DFT results

Formula & Space group & Method & ΔHf [eV per atom] \\
\hline
HfCu₂ & P6/mmm, No. 191 & DFT-HSE06 & -0.1 \\